Compound, Symmetry, System, Functional, Remark, Result
amorphous In-Ga oxide (In:Ga = 3:1), -, "O atom (bonded to 3 In and 1 Ga; 3.98 Å from the defect) at interstitial H (charge -1; as H on metal; nearest metals In at 1.9 Å, In at 2.0 Å, Ga at 3.0 Å, In at 3.1 Å and In at 3.4 Å)", LAK on r2SCAN geometries, such values missed their lab check; a learned potential made the glass; usually not the lowest form at this charge; includes a lasting rearrangement of the glass, NQCC C_Q for ¹⁷O -2.43 MHz
gaseous MgCp2, -, name: bis(cyclopentadienyl)magnesium, PBE0-D3(BJ)//ωB97X-D3(BJ), not checked against measurements, vertical IE 7.92 eV; adiabatic IE 7.80 eV
magnesia, -, selenium atom occupying an oxygen lattice site, r2SCAN, -, Bader charge on Se for defect charge state q = +4 0.67 e; Bader charge on Se for defect charge state q = +2 -0.93 e; Bader charge on Se for defect charge state q = +1 -1.21 e; Bader charge on Se for defect charge state q = 0 -1.64 e
"polar orthorhombic (Pca21) ZrO2 with Al on 6.25% of the cation sites and compensating vacancies on 1.56% of the O sites, with the dopants filling adjacent cation planes in turn, normal to the polar phase's b axis", -, "stress-free, Zr30Al2O63 cell", HSE06, not checked against measurements, "Hill average of the bulk modulus, K_H 184 GPa; Hill shear modulus, G_H 86 GPa"
amorphous carbon-doped silicon oxide (SiCOH) with a methyl/Si molar ratio of two thirds (represented by Si27C18O45H54), -, "reaction Si-CH3 + HF → Si-F + CH4 of one molecule with one Si-CH3 bond, for one 1.84 Å Si–C bond selected for low product energy, attacked Si coordinated by 3 O and 1 C, leaving C by 3 H and 1 Si, at 107°, 112° and 113° to the breaking bond", PBE0-D3(BJ) on r2SCAN+rVV10 geometries, the glass is a bond-switching model, calculated electronic gap of the cell at k = 0 before the gas molecule enters 7.91 eV; calculated HOMO–LUMO gap of the reactant-complex cell at Γ 7.93 eV; calculated band gap E_g at Γ for the transition structure 7.86 eV; calculated Γ-point electronic gap of the cell in the reaction's final state 7.96 eV
bare Cu(111), -, "reaction Ru(EtCp)2 → Ru(EtCp)* + EtCp* (Ru(EtCp)2 = bis(ethylcyclopentadienyl)ruthenium) at a full inhibitor layer of benzotriazole (bound by benzotriazole → C6H4N3* + ½ H2; 4.7 per nm²), 1.48 nm² cell", r2SCAN+rVV10, "not checked against measurements; a surface atom is drawn up, over an unknown barrier; from a constrained structure, not a true saddle", "transition-state energy referenced to the reactants at infinite separation 4.01 eV; activation barrier relative to the adsorbed state 4.63 eV; ΔE‡ shift of the TS level by the inhibitor (inhibited − uninhibited, best site on each) 4.15 eV"
"stepped silicon (001)-(2×1) surface, rebonded SB edge structure, all other surface sites capped by H", -, "reaction Si2H6(g) → Si2H5* + H* (dissociative adsorption) at the two atoms of the upper terrace's last dimer (bare Si and bare Si), slab model with a 4.73 nm² lateral cell", HSE06-D3(BJ)//r2SCAN+rVV10 with a CCSD(T) cluster correction, r2SCAN+rVV10 missed its lab check on barriers; a bare dimer is flat rather than buckled in some state, apparent barrier referenced to separated reactants -0.07 eV; reverse reaction barrier 2.30 eV
gas-phase dissociation FeCpH(CO) → FeCpH + CO, -, -, PBE0-D3(BJ)//ωB97X-D3(BJ), not checked against measurements, bond dissociation energy at 0 K 0.89 eV
the reaction Mo(N(CH3)2)* → Mo* + N(CH3)2* on Si-terminated hexagonal MoSi2(10-11), -, -, RPBE//rev-vdW-DF2, the saddle has no imaginary mode on a rigid slab, barrier height from the adsorbed reactant to the transition state 1.03 eV
bixbyite indium(III) oxide, #206, "fluorine–hydrogen defect pair (F_i–H_i), charge +1, spin 1/2, about C1 symmetry, nucleus: F with 3 In at 2.14 to 2.40 Å and 1 O at 2.43 Å, part of the defect, 4.72 Å from the atom with the most spin", PBEsol on HSE06 geometries, the defect's images may have set the spin's place, Voronoi spin population of the atom 0.024 electrons
supported Co_2 cluster on Ru(0001) with a quarter-monolayer (2×2) adlayer of hcp-site O, -, "lowest-energy geometry found, no chemical reaction with the support", r2SCAN+rVV10, this method missed its lab check; rests on an intact structure that is metastable against reacting with the surface; the slab's magnetism may be an artefact, "cluster binding energy per atom vs. separated adatoms on the surface (positive = bound) 0.32 eV; detachment energy of one atom to an isolated adatom 0.63 eV; cohesive energy per atom of the adsorbed cluster, including its bonding to the surface, vs. free atoms (positive = bound) 3.74 eV"
non-crystalline In-Ga oxide of metal composition In:Ga = 2:1, -, "O atom (bonded to 3 In and 1 Ga; 3.43 Å from the defect) at interstitial H (charge +1; as a hydroxyl; nearest metals Ga at 2.5 Å, Ga at 2.6 Å, Ga at 2.6 Å, In at 2.8 Å and In at 2.9 Å)", r2SCAN, such values missed their lab check; a learned potential made the glass, NQCC C_Q for ¹⁷O 1.28 MHz; η_Q 0.79
the gas-phase dissociation Ga(CH2tBu)Cl2⁻ → Ga(CH2tBu)Cl⁻ + Cl, -, -, ωB97M-V//ωB97X-D3(BJ), not checked against measurements, 0 K dissociation energy 3.60 eV
an isolated pair of neutral Br and Pt atoms, -, "lowest electronic state found, relative to the separate atoms", scalar-relativistic Hartree-Fock, not checked against measurements, energy relative to the separated atoms at R = 0.35 Å 9326.4 eV; energy relative to the separated atoms at R = 0.4 Å 6418.7 eV; energy relative to the separated atoms at R = 0.45 Å 4530.1 eV; energy relative to the separated atoms at R = 0.5 Å 3225.0 eV; energy relative to the separated atoms at R = 0.6 Å 1697.0 eV; energy relative to the separated atoms at R = 0.7 Å 967.5 eV
diamond (carbon), -, "diffusion of interstitial lithium, path: the lowest for long-range travel, charge +1", HSE06, the same calculation in r2SCAN missed its lab check, "migration volume ΔV_m = ∂E_m/∂P 1.2 Å³; rate of change of the diffusion barrier with equibiaxial tensile strain in the (001) plane -63 meV/%; (∂E_m/∂ε)_min over orientations, uniaxial stress along [110], tension positive -94 meV/%; maximum strain derivative of the migration barrier over orientations, uniaxial stress along [110] (tensile strain positive) 32 meV/%"
amorphous SiO2 with 4.1 F per nm², -, "reaction aniline → NHPh* + H* (by N-H scission, opening one of the surface's Si-O bonds), 1.45 nm² cell, gas at 10 Pa", transition-state theory on optB88-vdW//r2SCAN+rVV10, "r2SCAN+rVV10 missed its lab check on sticking probabilities; one patch of a glass that a learned potential made; the product can fall back, so it assumes a further step that takes 1 s; the slab has a lower form; with estimated vibrations", "base-10 logarithm of the per-site net rate in s⁻¹ at 150 °C, assuming no competing reactions -9.1; base-10 logarithm of the per-site net rate in s⁻¹ at 250 °C, assuming no competing reactions -10.0; base-10 logarithm of the per-site net rate in s⁻¹ at 350 °C, assuming no competing reactions -10.7; base-10 logarithm of the per-site net rate in s⁻¹ at 450 °C, assuming no competing reactions -11.2"
"wurtzite GaN doped with Sc (16.7% of all cation sites), with the dopants filling adjacent c-planes in sequence", -, "Ga40Sc8N48 periodic cell, no epitaxial constraint, relaxed lattice", r2SCAN+rVV10, not checked against measurements, kt2 (electromechanical coupling) 2.2 %
gas-phase dissociation Et2O⁺ → CH3CH2OCH2CH2 + H⁺, -, parent molecule: diethyl ether, ωB97M-V//ωB97X-D3(BJ), not checked against measurements, 0 K dissociation energy 8.43 eV
amorphous phase of In-Ga-Zn-O with 2:1:1 cation stoichiometry, -, "O atom (bonded to 2 In and 1 Ga; to 2 In and 2 Ga without the defect; 3.34 Å from the defect) at an O vacancy holding two H (charge +2; as one H on metal and a hydroxyl; the missing O was bonded to 1 In, 1 Ga and 1 Zn; nearest metals Ga at 1.8 Å, Zn at 2.1 Å, In at 2.1 Å, Ga at 3.0 Å and Zn at 3.6 Å)", r2SCAN, "such values missed their lab check; a learned potential made the glass; includes a lasting rearrangement of the glass; the sign means little, as η is near 1", NQCC C_Q for ¹⁷O -3.68 MHz; η_Q 0.96
the reactant complex of the gas-phase oxidative addition RhCl(CO) + N2H4 → Rh(NH2)2Cl(CO), -, triplet, ωB97M-V//ωB97X-D3(BJ), not checked against measurements, enthalpy at 298 K with respect to the infinitely separated reactants -96.0 kJ/mol
unmodified cobalt (0001), -, "ordered monolayer of the amine C6H7N (R-NH2 → RNH2*, R = phenyl), molecular coverage 4.76 nm⁻², 2 per periodic cell", optB88-vdW on rev-vdW-DF2 geometries, this kind of calculation missed its lab check; such changes were mostly too negative; noisy by about 0.05 eV, work-function modification Δϕ due to the coating -2.29 eV
cyclo[CH2CH2CH2CH2CH2CH2CH2CH2](ads) on Rh(111), -, -, rev-vdW-DF2, this method missed its lab check on binding energies, harmonic Gibbs free energy of adsorption at 10 Pa and 200 °C 0.33 eV; harmonic Gibbs free energy of adsorption at 10 Pa and 300 °C 0.58 eV; harmonic Gibbs free energy of adsorption at 10 Pa and 400 °C 0.83 eV
"monoclinic ZrO2(-111), hydroxylated (4.5 bridging OH per nm²)", -, "inhibitor layer of acetylacetone (enol) (bound by Hacac + OH* → C5H7O2* + H2O), 1.33 nm² of surface per supercell", ωB97M-V//r2SCAN+rVV10, r2SCAN+rVV10 missed its lab check on layers' densities and losses, incremental reaction energy per molecule from 0 to 0.8 molecules per nm² -1.12 eV; incremental reaction energy per molecule from 0.8 to 1.5 molecules per nm² -1.16 eV; incremental reaction energy per molecule from 1.5 to 2.3 molecules per nm² -1.21 eV; incremental reaction energy per molecule from 2.3 to 3 molecules per nm² -0.58 eV; incremental reaction energy per molecule from 3 to 3.8 molecules per nm² 0.14 eV
AlH2(dmap) adsorbed on Al/Ni-terminated NiAl(110), -, dmap: 1-dimethylamino-2-propoxide, optB88-vdW//rev-vdW-DF2, the same calculation in rev-vdW-DF2 missed its lab check, adsorption energy E_ads (negative = bound) -2.17 eV; formation energy w.r.t. Al(s) + CH4(g) + H2O(g) + NH3(g) + H2(g) 1.28 eV
SiHOC(CH3)(CHC(CH3)(O)) surface species on Mo(110), -, -, RPBE//rev-vdW-DF2, the same calculation in rev-vdW-DF2 missed its lab check, "reaction energy of formation from gaseous CH4, H2O, SiH4 and H2 4.55 eV"
Si–N bond-breaking reaction between H2PO4⁻ and a cluster mimicking silicon nitride (Si(NH2)2F-NHSiH3) under aqueous conditions, -, "1 M etchant, 3 more waters treated explicitly, associative channel", PBE0-D3(BJ)/SMD//B3LYP-D4, this method missed its lab check, "free energy of the pre-reaction complex with respect to the isolated reactants at 25 °C 6.9 kJ/mol; free energy of TS1 (Si–O formation with H transfer) relative to the isolated reactants at 25 °C 22.7 kJ/mol; relative Gibbs energy of intermediate 1 (adduct, 25 °C, separated reactants = 0) -33.0 kJ/mol; Gibbs energy ΔG of transition state 2 (transfer of hydrogen) relative to the infinitely separated reactants at 25 °C -7.4 kJ/mol; Gibbs energy ΔG of the 2nd intermediate (addition complex) relative to the infinitely separated reactants at 25 °C -14.9 kJ/mol"
antipolar o-ZrO2 (Pbca) with 6.25% Sc cation substitution compensated by 1.56% vacancies on the O sublattice, -, "epitaxial constraint: polar phase (001), biaxial strain -1%, orientation of lowest energy for this phase, 1 SQS, Zr30Sc2O63", HSE06 on r2SCAN+rVV10 geometries, not checked against measurements, ΔE vs. polar Pca21 film -9.4 meV per formula unit
the gas-phase reaction Sc(acac)3 → Sc(CH3C(O)CHCO)(acac)2 + CH3, -, acac: acetylacetonate, rev-vdW-DF2//PBE0-D3(BJ), not checked against measurements, ΔH_rxn at 298 K 373.2 kJ/mol
the gas-phase dissociative electron attachment e⁻ + Se(OMe)2 → Se(OMe) + OCH3⁻, -, -, r2SCAN-D4//ωB97X-D3(BJ), not checked against measurements, thermochemical threshold at 0 K 0.85 eV
gas-phase reaction Zr(N(CH3)2)4 → Zr(CH3NCH2)(N(CH3)2)2 + HN(CH3)2, -, -, ωB97M(2)//PBE0-D3(BJ), not checked against measurements, ΔH_rxn at 298 K 230.6 kJ/mol
amorphous phase of In-Ga-Zn-O with 1:3:2 cation stoichiometry, -, "Ga atom (neighbours O at 1.83, 1.84, 1.90 and 1.91 Å; nearest metal Zn at 2.97 Å; 2.79 Å from the defect) at interstitial H (charge 0; as H on metal; nearest metals Zn at 1.8 Å, Ga at 1.9 Å, Ga at 2.8 Å, Ga at 2.8 Å and Zn at 3.1 Å)", r2SCAN, a learned potential made the glass; this method's Ga and In couplings were 30 to 70% too small in two measured radicals; the isotropic part lacks core polarization; this form is never the stable one in HSE06, "Fermi contact term of the ⁶⁹Ga nucleus -40.4 MHz; principal hyperfine parameter A_ii(⁶⁹Ga), smallest by absolute value -38.8 MHz; principal ⁶⁹Ga HFCC (middle in magnitude) -40.4 MHz; principal ⁶⁹Ga hyperfine coupling constant of largest magnitude -42.1 MHz"
gas-phase reaction Te(NEt2)2 + NH3 → Te(NH2)(NEt2) + HNEt2, -, -, ωB97M(2)//PBE0-D3(BJ), not checked against measurements; the barrier from the reactants' complex may be much higher, "H_TS − ΣH(separated reactants) at 298 K, one step 77.2 kJ/mol"